Calculated properties

formula; system; method; remark; Bader charge of the reacting O atom at the transition state [e]; Bader charge of the reacting H atom at the transition state [e]; Bader charge of the reacting Hf atom at the transition state [e]; Bader charge of the reacting I atom at the transition state [e]
a-SiO2 (4.1 OH/nm²); "reaction O-H* + HfI4 → O-HfI3* + HI at a full inhibitor layer of butylphosphonic acid (bound by BuPO3H2 + OH* → PC4H10O3* + H2O; 3.4 per nm²), less one molecule per cell,, slab cell with a surface area of 1.45 nm²"; r²SCAN+rVV10; "an unconfirmed saddle; one patch of a glass that a learned potential made; the slab has a lower form"; -1.51; 0.16; 2.36; -0.10